Simulation summary

Calculations on orthorhombic CaAg7Al5 [No. 44] with r2SCAN yield a volume-normalized absorption cross section of a small nanosphere in water (400–700 nm) of 15 μm²/μm³ and a volume-normalized absorption cross section of a small nanosphere in water (700–1350 nm) of 3.8 μm²/μm³. With r2SCAN, we obtain for tetragonal CoNi6Cu [No. 123] a bulk modulus B0 of 212 GPa. With r2SCAN, we obtain for cubic Zr7Bi [No. 225] a bulk modulus B0 of 95 GPa. With r2SCAN shifted to the HSE06 gap, we obtain for CuTaS3 [Pnma] an index of refraction for a-polarized light (589 nm) of 2.71, a nb(589 nm) of 3.21 and a refractive index at 589 nm for light polarized along c of 3.29. With HSE06, we obtain for tetragonal LiPuOSe [No. 129] a calculated band gap of 2.22 eV. Calculations on monoclinic CrMoO4 [No. 15] with r2SCAN+U yield a Weiss temperature of 35 K. Calculations on MgCrN2 [Pna21] with r2SCAN yield an orbital-resolved DOS at EF for Cr 3d (eV⁻¹ per Cr atom) of 0.24 and an orbital-resolved DOS at EF for N 2p (eV⁻¹ per N atom) of 0.073. With r2SCAN, we obtain for tetragonal Zr4CuAu [No. 123] a CIE 1976 lightness of 80, an a* of -1, a CIE 1976 b* coordinate of -4 and a CIELAB chroma C* of 4. Calculations on hexagonal PtZnIn [No. 189] with r2SCAN yield an imaginary part of the dielectric constant due to interband transitions at 0.5 eV of 177, an imaginary part of the dielectric constant due to interband transitions at 0.75 eV of 89, an imaginary part of the dielectric constant due to interband transitions at 1 eV of 68, an imaginary part of the dielectric constant due to interband transitions at 1.25 eV of 47, an imaginary part of the dielectric constant due to interband transitions at 1.5 eV of 29 and an imaginary part of the dielectric constant due to interband transitions at 2 eV of 14. Calculations on C13H14FNO2S2Si [P-1] with r2SCAN+rVV10 yield a calculated smallest direct gap of 3.14 eV. With r2SCAN, we obtain for tetragonal Mo2Rh9Cu [No. 123] an enthalpy of formation of -0.17 eV atom⁻¹. Calculations on orthorhombic Li2Sr4Cd3P6 [No. 63] with r2SCAN shifted to the HSE06 gap yield a refractive index extrapolated to infinite wavelength of 2.92, a high-frequency relative permittivity of 8.55, a real part of the complex refractive index at 589 nm of 3.48, a long-wavelength Δn of 0.162, a birefringence value (Δn) at λ = 589 nm of 0.540 and a photon energy hν at the 1 per micron onset of direct absorption of 1.70 eV.